DFT results

[rev-vdW-DF2] reaction Mo(CH2CHCH2)Cp(CO)2* → Mo(CH2CHCH)Cp(CO)2* + H* on Mo(110) precovered with 9.1 CO per nm², cell cross-section 1.75 nm^2 (remark: this method missed its lab check on clean surfaces' barriers): activation barrier relative to the adsorbed reactant = 0.50 eV, transition-state destabilization relative to the clean surface, both energies referenced to the gas (positive = less stable) = 1.89 eV
[r2SCAN+rVV10//rev-vdW-DF2] dissociation of adsorbed CH3CH2NCH2 into CH2CH2NCH2* and H* on Al-terminated Ni2Al3(10-11) (remark: the same calculation in rev-vdW-DF2 missed its lab check): activation barrier relative to the adsorbed reactant = 1.71 eV, transition-state energy relative to the gas-phase reactant = -1.01 eV
[r2SCAN+rVV10//rev-vdW-DF2] Co(CH2CHCH2)(CO)3* ⟶ Co(CH2CHCH)(CO)3* + H* on a 8.1 nm⁻² H-precovered, Si-terminated CoSi2(111) surface, cell cross-section 1.49 nm^2 (remark: the same calculation in rev-vdW-DF2 missed its lab check on clean surfaces' barriers; the layer has a lower arrangement that the search missed; the barrier may be far too high, as the path may not begin at the reactant's lowest pose): activation barrier relative to the adsorbed reactant = 0.74 eV
[optB88-vdW//rev-vdW-DF2] CH2CHCH(ads) → CHCHCH(ads) + H(ads) on the Ir(100) surface (remark: the same calculation in rev-vdW-DF2 missed its lab check): activation barrier relative to the adsorbed reactant = 0.10 eV
[optB88-vdW//rev-vdW-DF2] reaction Hf(N(CH3)2)4(NH3)* → Hf(N(CH3)2)3(NH3)* + N(CH3)2* on Hf/N-terminated HfN(100) (remark: the same calculation in rev-vdW-DF2 missed its lab check): activation barrier relative to the adsorbed reactant = 0.72 eV
[optB88-vdW//rev-vdW-DF2] reaction Al(CH3)2(Cp)* → Al(CH3)(Cp)* + CH3* on Al-terminated RuAl(100) (remark: the same calculation in rev-vdW-DF2 missed its lab check; an adsorbate's ring lies on the surface, and has nearly left its metal): activation barrier relative to the adsorbed reactant = 0.78 eV
[optB88-vdW//rev-vdW-DF2] Nb(CH3)3Cl2* → Nb(CH3)2Cl2* + CH3* on I-precovered, Si-terminated NbSi2(10-12) (5.2 I/nm²), cell cross-section 1.53 nm^2 (remark: the same calculation in rev-vdW-DF2 missed its lab check on clean surfaces' barriers; the layer rearranges into a higher form than its reference, and a lower one may exist): activation barrier relative to the adsorbed reactant = 2.48 eV, transition-state energy relative to the gas-phase reactant = 1.66 eV
[rev-vdW-DF2] the reaction CCHCHCHCO* → CHCHCHC* + CO* on Rh(100) (remark: this method missed its lab check): activation barrier relative to the adsorbed reactant = 0.38 eV
[optB88-vdW//rev-vdW-DF2] the reaction Ru(hfac)2(CO)2* → Ru(hfac)2(CO)* + CO* on Ru(0001) precovered with 5.0 H per nm², 1.59 nm² cell, hfac: hexafluoroacetylacetonate (remark: the same calculation in rev-vdW-DF2 missed its lab check on clean surfaces' barriers; the search may have missed a lower arrangement of the layer): activation barrier relative to the adsorbed reactant = 0.27 eV, transition-state destabilization relative to the clean surface, both energies referenced to the gas (positive = less stable) = 0.14 eV
[optB88-vdW//rev-vdW-DF2] reaction Al(N(CH3)2)3* → Al(N(CH3)2)2* + N(CH3)2* on Al/Ni-terminated NiAl(110) precovered with 2.4 Me-amd per nm², 1.64 nm² cell, Me-amd: N,N'-dimethylacetamidinate (remark: the same calculation in rev-vdW-DF2 missed its lab check on clean surfaces' barriers; the saddle has no imaginary mode on a rigid slab): activation barrier relative to the adsorbed reactant = 1.02 eV, transition-state destabilization relative to the clean surface, both energies referenced to the gas (positive = less stable) = 1.45 eV
[RPBE//rev-vdW-DF2] SiH4(ads) → SiH3(ads) + H(ads) on MoSi2(112) (tetragonal, Si termination, I precoverage 6.5 nm⁻²), cell cross-section 1.24 nm^2 (remark: the surface itself rearranges; the layer has a lower arrangement that the search missed; the reactant is unbound in this method, so this means little): activation barrier relative to the adsorbed reactant = 1.63 eV
[optB88-vdW//rev-vdW-DF2] reaction Ti(N(CH3)2)2Cl* → Ti(N(CH3)2)2* + Cl* on Si/Ti-terminated C54-TiSi2(131) (axes a < b < c) (remark: the same calculation in rev-vdW-DF2 missed its lab check; the barrier may be too low, as DFT didn't follow the whole path): activation barrier relative to the adsorbed reactant = 0.95 eV